Simulation summary

Within harmonic transition-state theory on rev-vdW-DF2, SiBrN(CH3)2* dissociation to N(CH3)2* + SiBr* on Mo3Si(110)-Si (remark: this method missed its lab check on barriers) is found to have a log10 of the forward rate constant in s⁻¹ (200 °C) of 6.7, a log10 of the forward rate constant in s⁻¹ (300 °C) of 8.0, a log10 of the forward rate constant in s⁻¹ (400 °C) of 8.9 and a log10 of the backward rate constant in s⁻¹ (300 °C, per site at unit coverages) of 10.1.
Within harmonic transition-state theory on RPBE//rev-vdW-DF2, SiH2F2(ads) → SiH2F(ads) + F(ads) on the Mo(321) surface (remark: it probably has a faster way to split; further bonds break past the saddle) is found to have a log10 of the forward rate constant in s⁻¹ (200 °C) of 9.4, a log10 of the forward rate constant in s⁻¹ (300 °C) of 9.9, a log10 of the forward rate constant in s⁻¹ (400 °C) of 10.3, a log10 of the backward rate constant in s⁻¹ (300 °C, per site at unit coverages) of 0.4 and a log10 of the reaction probability per collision from the gas (300 °C) of 0.0.
Within harmonic transition-state theory on RPBE//rev-vdW-DF2, scission of surface-bound COH into surface-bound OH and a carbon adatom on the Al termination of Al3Ta(110) is found to have a log10 of the forward rate constant in s⁻¹ (200 °C) of 7.2, a log10 of the forward rate constant in s⁻¹ (300 °C) of 8.1 and a log10 of the forward rate constant in s⁻¹ (400 °C) of 8.8.
the reaction Sc(Cp)* + H* → Sc* + CpH* on Sc/Si-terminated ScSi(010) (axes c < a < b) was studied in harmonic transition-state theory on optB88-vdW//rev-vdW-DF2 (remark: the same calculation in rev-vdW-DF2 missed its lab check on barriers; the program warned about an electronic state; the saddle is only one stage's, and another may be higher; DFT didn't follow the whole path), where its log10 of the forward rate constant in s⁻¹ (200 °C, per site at unit coverages) equals -10.5, its log10 of the forward rate constant in s⁻¹ (300 °C, per site at unit coverages) equals -6.4, its log10 of the forward rate constant in s⁻¹ (400 °C, per site at unit coverages) equals -3.6 and its log10 of the backward rate constant in s⁻¹ (300 °C, per site at unit coverages) equals 9.7.
Within harmonic transition-state theory on optB88-vdW//rev-vdW-DF2, the chlorine-transfer step Cp2ScCl* + Al(CH3)2Cl* → Cp2Sc* + Al(CH3)2Cl2* on Al3Sc(111) with Al/Sc termination (remark: the same calculation in rev-vdW-DF2 missed its lab check on barriers; the path may rise further; only an estimate, as no saddle converged; further bonds break past the saddle) is found to have a log10 of the forward rate constant in s⁻¹ (200 °C, per site at unit coverages) of 8.8, a log10 of the forward rate constant in s⁻¹ (300 °C, per site at unit coverages) of 9.5, a log10 of the forward rate constant in s⁻¹ (400 °C, per site at unit coverages) of 9.9 and a log10 of the backward rate constant in s⁻¹ (300 °C, per site at unit coverages) of 12.7.
the reaction H2O* + O* → 2 OH* on Ru(0001) precovered with 11.8 O per nm² (1.02 nm² cell) was studied in harmonic transition-state theory on optB88-vdW//rev-vdW-DF2 (remark: the same calculation in rev-vdW-DF2 missed its lab check on clean surfaces' barriers; the layer rearranges into a higher form than its reference, and a lower one may exist), where its log10 of the forward rate constant in s⁻¹ (200 °C, per site at unit coverages) equals 3.5, its log10 of the forward rate constant in s⁻¹ (300 °C, per site at unit coverages) equals 5.0 and its log10 of the forward rate constant in s⁻¹ (400 °C, per site at unit coverages) equals 6.1.
the dissociation step *cyclo[C(CH2CH3)(SiH)CHCHCHCH] → *C5H4Et + *SiH on RuSi(110) (CsCl prototype, Ru/Si-terminated) was studied in harmonic transition-state theory on RPBE//rev-vdW-DF2, where its log10 of the forward rate constant in s⁻¹ (200 °C) equals 7.3, its log10 of the forward rate constant in s⁻¹ (300 °C) equals 8.4, its log10 of the forward rate constant in s⁻¹ (400 °C) equals 9.2 and its log10 of the backward rate constant in s⁻¹ (300 °C, per site at unit coverages) equals 10.9.
EtCp* + O* → cyclo[C(CHCH3)CHCHCHCH]* + OH* on Co(0001) was studied in harmonic transition-state theory on optB88-vdW//rev-vdW-DF2 (remark: the same calculation in rev-vdW-DF2 missed its lab check on barriers), where its log10 of the forward rate constant in s⁻¹ (200 °C, per site at unit coverages) equals 1.5, its log10 of the forward rate constant in s⁻¹ (300 °C, per site at unit coverages) equals 3.4, its log10 of the forward rate constant in s⁻¹ (400 °C, per site at unit coverages) equals 4.9 and its log10 of the backward rate constant in s⁻¹ (300 °C, per site at unit coverages) equals 4.5.
Within harmonic transition-state theory on r2SCAN+rVV10//rev-vdW-DF2, *Si3H8 → *SiH3SiHSiH3 + *H on TaSi2(10-12) (Si-terminated) (remark: the same calculation in rev-vdW-DF2 missed its lab check on barriers; the barrier may be too low, as DFT didn't follow the whole path; it probably has a faster way to split) is found to have a log10 of the forward rate constant in s⁻¹ (200 °C) of 11.1, a log10 of the forward rate constant in s⁻¹ (300 °C) of 11.6, a log10 of the forward rate constant in s⁻¹ (400 °C) of 12.0 and a log10 of the reaction probability per collision from the gas (300 °C) of 0.0.
the reaction CH3CHOH* → CH3CHO* + H* on Cu(111) was studied in harmonic transition-state theory on RPBE//rev-vdW-DF2, where its log10 of the forward rate constant in s⁻¹ (200 °C) equals 12.6, its log10 of the forward rate constant in s⁻¹ (300 °C) equals 13.0, its log10 of the forward rate constant in s⁻¹ (400 °C) equals 13.1 and its log10 of the backward rate constant in s⁻¹ (300 °C, per site at unit coverages) equals 5.6.
Within harmonic transition-state theory on r2SCAN+rVV10//rev-vdW-DF2, IrF* dissociation into Ir* + F* over Si-terminated IrSi(011) (axis order b < a < c) (remark: the same calculation in rev-vdW-DF2 missed its lab check on barriers; the saddle has no imaginary mode on a rigid slab; an earlier saddle may be higher) is found to have a log10 of the forward rate constant in s⁻¹ (200 °C) of 7.6, a log10 of the forward rate constant in s⁻¹ (300 °C) of 8.4, a log10 of the forward rate constant in s⁻¹ (400 °C) of 8.9 and a log10 of the backward rate constant in s⁻¹ (300 °C, per site at unit coverages) of -1.2.
the reaction CCCC* → 2 C2* on Rh(111) was studied in harmonic transition-state theory on RPBE//rev-vdW-DF2, where its log10 of the forward rate constant in s⁻¹ (200 °C) equals -2.9, its log10 of the forward rate constant in s⁻¹ (300 °C) equals -0.1, its log10 of the forward rate constant in s⁻¹ (400 °C) equals 1.8 and its log10 of the backward rate constant in s⁻¹ (300 °C, per site at unit coverages) equals 1.4.
Within harmonic transition-state theory on rev-vdW-DF2, the surface dissociation step CHCHCC* + * → CCHCC* + H* on Al/Co-terminated CoAl(110) (remark: this method missed its lab check on barriers) is found to have a log10 of the forward rate constant in s⁻¹ (200 °C) of 9.1, a log10 of the forward rate constant in s⁻¹ (300 °C) of 9.9, a log10 of the forward rate constant in s⁻¹ (400 °C) of 10.5 and a log10 of the backward rate constant in s⁻¹ (300 °C, per site at unit coverages) of 6.9.
Within harmonic transition-state theory on r2SCAN+rVV10//rev-vdW-DF2, the surface reaction HCO* → CO* + H* on the Si-terminated MnP-type RhSi(011) surface (axes b < a < c) (remark: the same calculation in rev-vdW-DF2 missed its lab check on barriers) is found to have a log10 of the forward rate constant in s⁻¹ (200 °C) of 5.5, a log10 of the forward rate constant in s⁻¹ (300 °C) of 7.0, a log10 of the forward rate constant in s⁻¹ (400 °C) of 8.0 and a log10 of the backward rate constant in s⁻¹ (300 °C, per site at unit coverages) of 3.7.
the surface step Al(C2H5)3Cl* + RuCl3* → Al(C2H5)2Cl* + Ru(C2H5)Cl3* on the aluminum-terminated (100) face of RuAl was studied in harmonic transition-state theory on optB88-vdW//rev-vdW-DF2 (remark: the same calculation in rev-vdW-DF2 missed its lab check on barriers; a pose with a barely broken bond is lower; a bond is so stretched that an adsorbate may be little more than its pieces; close to its periodic image, so may depend on the cell's size; the barrier may be far too high, as the path may not begin at the reactant's lowest pose; only an estimate, as no saddle converged), where its log10 of the forward rate constant in s⁻¹ (200 °C, per site at unit coverages) equals -1.5, its log10 of the forward rate constant in s⁻¹ (300 °C, per site at unit coverages) equals 0.5 and its log10 of the forward rate constant in s⁻¹ (400 °C, per site at unit coverages) equals 1.9.
Within harmonic transition-state theory on optB88-vdW//rev-vdW-DF2, AlCl* → Al* + Cl* on W(110) (remark: the same calculation in rev-vdW-DF2 missed its lab check on barriers; DFT didn't follow the whole path) is found to have a log10 of the forward rate constant in s⁻¹ (200 °C) of 7.2, a log10 of the forward rate constant in s⁻¹ (300 °C) of 8.1, a log10 of the forward rate constant in s⁻¹ (400 °C) of 8.7, a log10 of the backward rate constant in s⁻¹ (300 °C, per site at unit coverages) of 8.2 and a log10 of the reaction probability per collision from the gas (300 °C) of 0.0.